Task: estimate the r²SCAN result for MgZr2Ir9 (P4/mmm).
Answer: electrons per atom (filled shells, Zr 4d) 3.1, band centre from the Fermi level (filled shells, Zr 4d) -3.30 eV, electrons per atom (filled shells, Ir 5d) 8.0 and band centre from the Fermi level (filled shells, Ir 5d) -3.04 eV

Q: What does r²SCAN give for the potassium titanium fluoride K$_{6}$TiF$_{12}$ (R$\bar{3}$)?
A: The electrons per atom (filled shells, K 3p) is 6.0, the band centre from the Fermi level (filled shells, K 3p) is -10.51 eV, the electrons per atom (filled shells, Ti 3d) is 1.7, the band centre from the Fermi level (filled shells, Ti 3d) is -4.38 eV, the electrons per atom (filled shells, F 2p) is 5.6 and the band centre from the Fermi level (filled shells, F 2p) is -2.48 eV.

Q: What does r²SCAN give for Ce4Rh12Si (Im-3m)?
A: The electrons per atom (filled shells, Ce 5d) is 2.5, the band centre from the Fermi level (filled shells, Ce 5d) is -2.88 eV, the electrons per atom (filled shells, Ce 4f) is 1.0, the band centre from the Fermi level (filled shells, Ce 4f) is -1.50 eV, the electrons per atom (filled shells, Rh 4d) is 8.2 and the band centre from the Fermi level (filled shells, Rh 4d) is -2.49 eV.

Q: What does r²SCAN give for La$_{2}$Ni$_{5}$Zn$_{2}$ intermetallic (R$\bar{3}$m)?
A: The electrons per atom (filled shells, Zn 3d) is 9.9 and the band centre from the Fermi level (filled shells, Zn 3d) is -7.49 eV.

Q: What does r²SCAN give for YPdPt$_{4}$Al$_{2}$ intermetallic (I4/mmm)?
A: The electrons per atom (filled shells, Y 4d) is 2.1, the band centre from the Fermi level (filled shells, Y 4d) is -3.32 eV, the electrons per atom (filled shells, Pd 4d) is 9.3, the band centre from the Fermi level (filled shells, Pd 4d) is -2.99 eV, the electrons per atom (filled shells, Pt 5d) is 9.0 and the band centre from the Fermi level (filled shells, Pt 5d) is -3.91 eV.

Q: What does r2SCAN+rVV10 give for U(P2S6)2 (I41/a)?
A: The electrons per atom (filled shells, U 6d) is 2.3, the electrons per atom (filled shells, U 5f) is 2.8, the band centre from the valence band top (filled shells, U 5f) is -0.57 eV, the electrons per atom (filled shells, P 3p) is 2.8, the electrons per atom (filled shells, S 3p) is 4.4 and the band centre from the valence band top (filled shells, S 3p) is -2.98 eV.

Q: What does r²SCAN give for the strontium rhodium gold antimonide Sr$_{2}$Rh$_{4}$AuSb$_{3}$ (P$\bar{4}$m2)?
A: The electrons per atom (filled shells, Sb 5p) is 3.6 and the band centre from the Fermi level (filled shells, Sb 5p) is -3.72 eV.

Task: estimate the r²SCAN result for Mg$_{2}$Ir$_{2}$Al$_{3}$ intermetallic (C2/m).
Answer: electrons per atom (filled shells, Ir 5d) 8.4, band centre from the Fermi level (filled shells, Ir 5d) -2.94 eV, electrons per atom (filled shells, Al 3p) 2.4 and band centre from the Fermi level (filled shells, Al 3p) -3.71 eV

Task: estimate the r²SCAN result for the strontium lanthanum tin oxide SrLa$_{2}$SnO$_{6}$ (R3).
Answer: electrons per atom (filled shells, La 5d) 1.2, band centre from the valence band top (filled shells, La 5d) -1.82 eV, electrons per atom (filled shells, La 4f) 0.2, band centre from the valence band top (filled shells, La 4f) -1.04 eV, electrons per atom (filled shells, Sn 5s) 0.7 and band centre from the valence band top (filled shells, Sn 5s) -5.44 eV

Q: What does r²SCAN give for CeMgPt intermetallic (P$\bar{6}$2m)?
A: The electrons per atom (filled shells, Ce 5d) is 2.4, the band centre from the Fermi level (filled shells, Ce 5d) is -2.40 eV, the electrons per atom (filled shells, Ce 4f) is 1.2, the band centre from the Fermi level (filled shells, Ce 4f) is -0.26 eV, the electrons per atom (filled shells, Pt 5d) is 9.1 and the band centre from the Fermi level (filled shells, Pt 5d) is -3.50 eV.

Q: What does r2SCAN+rVV10 give for C$_{13}$H$_{10}$Cl$_{2}$O$_{3}$S (P$\bar{1}$)?
A: The electrons per atom (filled shells, C 2p) is 2.8, the band centre from the valence band top (filled shells, C 2p) is -4.39 eV, the electrons per atom (filled shells, H 1s) is 0.7, the band centre from the valence band top (filled shells, H 1s) is -5.17 eV, the electrons per atom (filled shells, O 2p) is 4.6 and the band centre from the valence band top (filled shells, O 2p) is -3.88 eV.

Q: What does r²SCAN give for Sc$_{5}$IrGa$_{2}$ intermetallic (I4/mcm)?
A: The electrons per atom (filled shells, Ga 4p) is 2.8 and the band centre from the Fermi level (filled shells, Ga 4p) is -2.01 eV.

Q: What does r²SCAN give for Sc$_{2}$MgHf intermetallic (R$\bar{3}$m)?
A: The electrons per atom (filled shells, Sc 3d) is 1.9, the band centre from the Fermi level (filled shells, Sc 3d) is -1.07 eV, the electrons per atom (filled shells, Hf 5d) is 3.1 and the band centre from the Fermi level (filled shells, Hf 5d) is -1.32 eV.

Task: estimate the r²SCAN result for Ti$_{5}$TaIn$_{2}$ intermetallic (I4/mmm).
Answer: electrons per atom (filled shells, Ti 3d) 2.9, band centre from the Fermi level (filled shells, Ti 3d) -1.20 eV, electrons per atom (filled shells, Ta 5d) 4.2, band centre from the Fermi level (filled shells, Ta 5d) -1.32 eV, electrons per atom (filled shells, In 5s) 1.2 and band centre from the Fermi level (filled shells, In 5s) -6.00 eV

Q: What does r2SCAN+rVV10 give for CsBaVTe4 (P21/m)?
A: The electrons per atom (filled shells, Cs 5p) is 6.0, the band centre from the valence band top (filled shells, Cs 5p) is -8.55 eV, the electrons per atom (filled shells, Ba 5p) is 6.0, the band centre from the valence band top (filled shells, Ba 5p) is -13.41 eV, the electrons per atom (filled shells, V 3d) is 3.8 and the band centre from the valence band top (filled shells, V 3d) is -2.16 eV.

Q: What does r2SCAN+rVV10 give for Br2 Cl6 Pu1 (C2/c)?
A: The electrons per atom (filled shells, Pu 6d) is 2.2, the electrons per atom (filled shells, Pu 5f) is 4.9, the band centre from the valence band top (filled shells, Pu 5f) is -1.68 eV, the electrons per atom (filled shells, Br 4p) is 4.9, the band centre from the valence band top (filled shells, Br 4p) is -1.82 eV and the electrons per atom (filled shells, Cl 3p) is 5.2.

Q: What does r²SCAN give for GdAl3(BO3)4 (C2)?
A: The electrons per atom (filled shells, B 2p) is 1.0, the band centre from the valence band top (filled shells, B 2p) is -4.73 eV, the electrons per atom (filled shells, O 2p) is 5.0 and the band centre from the valence band top (filled shells, O 2p) is -2.99 eV.

Task: estimate the r²SCAN result for La$_{8}$IrIn$_{2}$ intermetallic (C2/m).
Answer: electrons per atom (filled shells, La 5d) 2.3, band centre from the Fermi level (filled shells, La 5d) -1.40 eV, electrons per atom (filled shells, La 4f) 0.1, band centre from the Fermi level (filled shells, La 4f) -1.16 eV, electrons per atom (filled shells, Ir 5d) 7.9 and band centre from the Fermi level (filled shells, Ir 5d) -2.88 eV

Task: estimate the r2SCAN+rVV10 result for Ba2PdCu (R3m).
Answer: electrons per atom (filled shells, Ba 5p) 6.0, band centre from the Fermi level (filled shells, Ba 5p) -14.24 eV, electrons per atom (filled shells, Pd 4d) 9.6, band centre from the Fermi level (filled shells, Pd 4d) -2.97 eV, electrons per atom (filled shells, Cu 3d) 9.8 and band centre from the Fermi level (filled shells, Cu 3d) -2.79 eV

Q: What does r2SCAN+rVV10 give for the thallium silver zirconium selenide Tl$_{3}$AgZr$_{2}$Se$_{6}$ (C2/m)?
A: The electrons per atom (filled shells, Tl 6s) is 1.8, the band centre from the valence band top (filled shells, Tl 6s) is -5.24 eV, the electrons per atom (filled shells, Tl 6p) is 1.0, the electrons per atom (filled shells, Ag 4d) is 9.9, the band centre from the valence band top (filled shells, Ag 4d) is -3.71 eV and the electrons per atom (filled shells, Zr 4d) is 2.6.

Q: What does r²SCAN give for Rh6CuIn5 (Cmmm)?
A: The electrons per atom (filled shells, In 5p) is 2.0 and the band centre from the Fermi level (filled shells, In 5p) is -3.99 eV.

Task: estimate the r2SCAN+U result for Ca2Fe(BO3)2 (P-1).
Answer: electrons per atom (filled shells, Fe 3d) 6.2, band centre from the valence band top (filled shells, Fe 3d) -3.36 eV, electrons per atom (filled shells, B 2p) 1.1, band centre from the valence band top (filled shells, B 2p) -6.12 eV, electrons per atom (filled shells, O 2p) 5.1 and band centre from the valence band top (filled shells, O 2p) -4.38 eV

Task: estimate the r²SCAN result for the lithium iron hydride Li$_{4}$FeH$_{6}$ (R$\bar{3}$c).
Answer: electrons per atom (filled shells, Fe 3d) 7.3, band centre from the valence band top (filled shells, Fe 3d) -0.64 eV, electrons per atom (filled shells, H 1s) 1.4 and band centre from the valence band top (filled shells, H 1s) -3.77 eV

Task: estimate the r²SCAN result for Ce$_{3}$Pt$_{4}$ intermetallic (R$\bar{3}$).
Answer: electrons per atom (filled shells, Ce 5d) 2.1, band centre from the Fermi level (filled shells, Ce 5d) -3.14 eV, electrons per atom (filled shells, Ce 4f) 1.2, band centre from the Fermi level (filled shells, Ce 4f) -0.54 eV, electrons per atom (filled shells, Pt 5d) 8.9 and band centre from the Fermi level (filled shells, Pt 5d) -3.34 eV

Q: What does r²SCAN give for Pd$_{3}$PtSn intermetallic (Pnma)?
A: The electrons per atom (filled shells, Pd 4d) is 9.3, the band centre from the Fermi level (filled shells, Pd 4d) is -2.80 eV, the electrons per atom (filled shells, Pt 5d) is 9.1, the band centre from the Fermi level (filled shells, Pt 5d) is -2.89 eV, the electrons per atom (filled shells, Sn 5s) is 1.4 and the band centre from the Fermi level (filled shells, Sn 5s) is -8.11 eV.

Task: estimate the r²SCAN result for Bi3 C3 Nb2 Zr4 (C2/c).
Answer: electrons per atom (filled shells, Bi 6s) 1.7, band centre from the Fermi level (filled shells, Bi 6s) -11.55 eV, electrons per atom (filled shells, Bi 6p) 3.4 and band centre from the Fermi level (filled shells, Bi 6p) -3.36 eV

Task: estimate the r²SCAN result for Ti$_{3}$Nb intermetallic (P6$_{3}$/mmc).
Answer: electrons per atom (filled shells, Ti 3d) 2.9, band centre from the Fermi level (filled shells, Ti 3d) -1.54 eV, electrons per atom (filled shells, Nb 4d) 4.6 and band centre from the Fermi level (filled shells, Nb 4d) -1.88 eV

Task: estimate the r²SCAN result for the barium strontium oxide Ba$_{2}$SrO$_{3}$ (Immm).
Answer: electrons per atom (filled shells, Ba 5p) 5.9, band centre from the valence band top (filled shells, Ba 5p) -11.00 eV, electrons per atom (filled shells, O 2p) 5.4 and band centre from the valence band top (filled shells, O 2p) -1.00 eV

Q: What does r²SCAN give for Sr2TeF2 (I4/mmm)?
A: The electrons per atom (filled shells, Te 5s) is 1.9, the band centre from the valence band top (filled shells, Te 5s) is -9.89 eV, the electrons per atom (filled shells, Te 5p) is 5.4, the band centre from the valence band top (filled shells, Te 5p) is -1.47 eV, the electrons per atom (filled shells, F 2p) is 5.8 and the band centre from the valence band top (filled shells, F 2p) is -5.84 eV.

Q: What does r²SCAN give for La$_{3}$NiAg intermetallic (C2/m)?
A: The electrons per atom (filled shells, La 5d) is 2.3, the band centre from the Fermi level (filled shells, La 5d) is -1.39 eV, the electrons per atom (filled shells, La 4f) is 0.1, the band centre from the Fermi level (filled shells, La 4f) is -1.27 eV, the electrons per atom (filled shells, Ni 3d) is 8.8 and the band centre from the Fermi level (filled shells, Ni 3d) is -2.01 eV.

Q: What does r2SCAN+rVV10 give for CuAu-ordered InGaSb2 (P-4m2)?
A: The electrons per atom (filled shells, In 5s) is 1.1, the band centre from the valence band top (filled shells, In 5s) is -6.07 eV, the electrons per atom (filled shells, In 5p) is 1.9, the electrons per atom (filled shells, Ga 4s) is 1.2, the band centre from the valence band top (filled shells, Ga 4s) is -6.97 eV and the electrons per atom (filled shells, Ga 4p) is 2.0.

Task: estimate the r²SCAN result for the copper zinc chromium selenide CuZnCr$_{4}$Se$_{8}$ (F$\bar{4}$3m).
Answer: electrons per atom (filled shells, Se 4p) 4.7 and band centre from the Fermi level (filled shells, Se 4p) -2.97 eV